Crystal  Space group  Functional  Static ε_r
spinel CoCr2O4  Fd-3m  r²SCAN+U, with HSE06's ε∞  10
Al5N6  Imm2  r2SCAN  8
Ga₂ZnS₄  No. 111  r2SCAN  9